Simulation summary

| compound | space group | system | method | E_vac − E_VBM [eV] |
|---|---|---|---|---|
| ε-InSe | P-6m2 | sheet, 1 layer | HSE06@PBE | 6.44 |